Computed values

compound; space group; case; method; result
Mn₂AgAu; I4/mmm; -; r²SCAN; "maximum on-site magnetic moment 4.22 μB; J_s 0.00 T; Fermi-level spin polarization magnitude 0.0 %; energy of the lowest non-ferromagnetic order relative to the ferromagnetic state -77 meV per magnetic atom"
BeInAlTe₄; I4̄; -; r2SCAN+rVV10; formation enthalpy -0.5 eV/atom
ThO(CN₂); Cmcm; -; r²SCAN; formation enthalpy -1.7 eV/atom
SbOBr; Pnma; -; r2SCAN+D4; "ω_max(Γ) without LO-TO splitting 598 cm⁻¹; strongest Raman mode frequency 172 cm⁻¹; Raman efficiency of the most intense line above 50 cm⁻¹ 1699.8 10⁻⁹ per cm and steradian; Raman efficiency summed over all non-longitudinal modes above 50 cm⁻¹ 6223.2 10⁻⁹ per cm and steradian; area fraction of the most intense Raman band among all bands above 50 cm⁻¹ (excluding longitudinal modes) 27 %"
PtZnGa; F-43m; wavelength: 532, thickness: 10; PBE, from the optical spectrum; ħω_p (Drude) 7.84 eV
Tl₄CuI₅; I4/m; -; PBEsol; formation enthalpy -0.4 eV/atom
TcP₂; Pnnm; -; r2SCAN+rVV10; "current spin polarisation (positive for majority spin) 0.0 %; rms Fermi velocity 3.57 10⁵ m/s; smallest principal plasma frequency 1.94 eV; product of bulk resistivity and electron mean free path 16.2 10⁻¹⁶ Ω m²; product of bulk resistivity and mean free path along the most favourable axis 11.0 10⁻¹⁶ Ω m²; highest ρλ among the transport axes 38.1 10⁻¹⁶ Ω m²"
PaGa₃; Pm3̄m; -; PBEsol; "ω_ln 13.5 meV; electron–phonon coupling constant times mean square phonon energy 81 meV²"
Li₂GeF₆; P4₂/mnm; -; r2SCAN, of the electrons alone, at long wavelengths; "index of refraction 1.434; Δn 0.013"
AgGaSiTe₄; I4̄; -; a fit to the RPA's screening (on r2SCAN's bands); reciprocal screening length 1.17 Å⁻¹
CaAuAs; F4̄3m; temperature: 300, doping: 20; a constant relaxation time in r2SCAN with spin-orbit coupling; "n-type Seebeck coefficient S (CRTA, n = 10²⁰ cm⁻³, T = 300 K) -116 uV/K; CRTA Seebeck coefficient α at a p-type carrier density of 10²⁰ cm⁻³ and 300 K 52 uV/K"
RbRhAs; P4/nmm; -; phonons alone in r2SCAN, at 300 K; electron mean free path λ at 300 K (r2SCAN) 10.7 nm
Ba₂BiInS₅; Cmc2₁; -; r2SCAN, static, by perturbation theory; "max. static d_eff (all polarizations parallel) 6.18 pm/V; powder-averaged static SHG coefficient 4.45 pm/V"
LuPaPt4; I4mm; -; r²SCAN; net spin moment 0.0 μ_B/atom
Sb₂BrClF₄; Pm; -; r²SCAN; "D_calc 3.80 g cm⁻³; E_compound − E_competing phases 25 meV atom⁻¹; E_coh 3.32 eV/atom"
NaNbS₆; Cc; -; r²SCAN; "D_calc 2.95 g cm⁻³; E_compound − E_competing phases -12 meV atom⁻¹; E_coh 3.93 eV/atom"
Ga₂Hf₅N₃; R3̄m; -; r²SCAN; volume 15 A^3/atom
Cd3ZnGe4O12; I41/a; -; r²SCAN; "energy separation to the next band at the valence band maximum 0.01 eV; minimum CB to CB+1 separation ΔE_min around the CBM 2.67 eV; smallest separation ΔE_min to the next band for near-edge hole states 0.00 eV; splitting between the spin-up and spin-down conduction band minima 0.00 eV; absolute VBM offset between spin channels 0.00 eV"
Si₂(CN₂)N₂; Aea2; -; r2SCAN+rVV10; "D_calc 2.25 g cm⁻³; E_compound − E_competing phases 101 meV atom⁻¹; E_coh 6.02 eV/atom"
Na₂SrZnSb₂; P2₁/m; -; r²SCAN; volume 28 A^3/atom
BaPtO2; Cmcm; -; r²SCAN; "D_calc 7.80 g cm⁻³; E_compound − E_competing phases 47 meV atom⁻¹; E_coh 5.14 eV/atom"
cubic Na₂S; -; carriers: holes; PBEsol, with HSE06's band energies; "μ_h (best axis, full matrix elements) 2 cm² V⁻¹ s⁻¹; weighted hole mobility μ(m*_DOS/m_e)^(3/2) 34 cm² V⁻¹ s⁻¹; hole transport relaxation time τ_h 4 fs; acoustic-phonon share of the hole resistivity (ρ_ac/ρ) 10 %; valence-band DOS mass m*_DOS based on HSE06 band energies 6.63 m_0"
Li₄SrSi₂; R3̄m; -; r²SCAN; "ω_max(Γ) without LO-TO splitting 414 cm⁻¹; lowest optical phonon frequency 113 cm⁻¹; phonon ω_rms 264 cm⁻¹"
NiCu5Al6; P-3m1; compare: mixture; RPBE; "GGA-RPBE atomic volume 13.45 A^3/atom; RPBE enthalpy of formation ΔH_f at 0 K -0.240 eV/atom"